Simulation summary

r2SCAN+rVV10 gives Mo(110) precovered with 0.5 ML O in threefold hollow sites (2×1), with 3.6 Cl/nm² then adsorbed (1.12 nm² cell) (remark: a rebuilt layer, which a real surface needn't reach; from a provisional projection) a mean ICOHP of the intact back bonds to Mo, O before the modification (surface Mo bonded to 1 Cl of the added atoms) of -2.30 eV and a mean ICOHP of the intact back bonds to Mo, O after the modification (surface Mo bonded to 1 Cl of the added atoms) of -2.21 eV.